FeNaSe2 (C2/c) by HSE06 hybrid DFT -> theoretical Eg (direct) 1.69 eV
SiNCl (Pca2_1) by HSE06 hybrid DFT -> theoretical Eg (direct) 7.00 eV